Calculated properties

At the r²SCAN+rVV10 level, orthorhombic Mg3Hg2Se5 (Cmc21, No. 36) shows a binding energy of a hydrogen-like donor of 24.4 meV, an orbital radius of a hydrogen-like donor of 28.2 Å and a static permittivity that screens a point charge of 10.5.
At the r²SCAN+rVV10 level, orthorhombic Ba2ZnSe3 (Pnma, No. 62) shows a binding energy of a hydrogen-like donor of 62.7 meV, an orbital radius of a hydrogen-like donor of 9.5 Å and a static permittivity that screens a point charge of 12.3.
According to DFT (r2SCAN), tetragonal Ag2ZnSiS4 (I-42m, No. 121) has a binding energy of a hydrogen-like donor of 45.7 meV, an orbital radius of a hydrogen-like donor of 18.3 Å and a static permittivity that screens a point charge of 8.6.
According to r²SCAN+rVV10, rhombohedral Zn5TeSe4 (R3m, No. 160) has a binding energy of a hydrogen-like donor of 18.9 meV, an orbital radius of a hydrogen-like donor of 39.4 Å and a static permittivity that screens a point charge of 9.7.
According to r²SCAN+rVV10, Li2In2SiSe6 (Cc) has a binding energy of a hydrogen-like donor of 54.7 meV, an orbital radius of a hydrogen-like donor of 13.7 Å and a static permittivity that screens a point charge of 9.7.
According to DFT (r2SCAN), orthorhombic Mg2GaAsN4 (Pmn21, No. 31) has a binding energy of a hydrogen-like donor of 48.9 meV, an orbital radius of a hydrogen-like donor of 16.8 Å and a static permittivity that screens a point charge of 8.7.
According to DFT (r2SCAN), Cu2ZnSiSe2S2 (P1) has a binding energy of a hydrogen-like donor of 28.5 meV, an orbital radius of a hydrogen-like donor of 26.0 Å and a static permittivity that screens a point charge of 9.7.
According to r²SCAN+rVV10, Sc3InS6 (R3) has a binding energy of a hydrogen-like donor of 45.8 meV, an orbital radius of a hydrogen-like donor of 7.4 Å and a static permittivity that screens a point charge of 20.2.